Calculated properties

We ran PW91 on HfSiC<sub>2</sub> (space group P3m1) (remark: doubtful: it includes the strain energy of another functional's geometry) and found that its formation energy per atom is -0.1 eV per atom.
When RuWO5 (space group Amm2) is calculated with DFT (PBEsol), the formation energy per atom is -1.6 eV per atom.
We ran DFT (PBEsol) on SSnO<sub>4</sub> (space group Cmmm) and found that its formation energy per atom is -0.9 eV per atom. As measured, SSnO4 (Pnma) has a formation enthalpy of -887 kJ/mol.
We ran PET-MAD-S 1.6+D3(BJ) (machine-learned potential) on Ga<sub>4</sub>Te<sub>3</sub>Se (space group P-6m2) and found that its formation energy per atom is -0.5 eV per atom.
We ran vdW-DF-C09 on GeBiSbS<sub>4</sub> (space group I-4m2) and found that its formation energy per atom is -0.4 eV per atom.
When Pb<sub>2</sub>AlNbO<sub>6</sub> (space group P4/mmm) is calculated with DFT (r2SCAN) (remark: doubtful: it includes the strain energy of another functional's geometry), the formation energy per atom is -2.4 eV per atom.
When Ni<sub>2</sub>HfO<sub>4</sub> (space group P2<sub>1</sub>) is calculated with PBE+U, the formation energy per atom is -2.3 eV per atom.
We ran DFT (PBE) on IrNi<sub>3</sub>Si<sub>4</sub> (space group R3) and found that its formation energy per atom is -0.5 eV per atom.
We ran optB88-vdW on MgAgZnGe (space group F-43m) (remark: doubtful: it includes the strain energy of another functional's geometry) and found that its formation energy per atom is 0.1 eV per atom.
When TiTaC2 (space group P4/mmm) is calculated with DFT (PBE), the formation energy per atom is -0.8 eV per atom.
When MgTiSe<sub>3</sub> (space group Cm) is calculated with DFT (PBEsol), the formation energy per atom is -1.1 eV per atom.
We ran DFT (LDA) on MoTi<sub>3</sub>NbN<sub>5</sub> (space group I4mm) (remark: doubtful: it includes the strain energy of another functional's geometry) and found that its formation energy per atom is -1.7 eV per atom.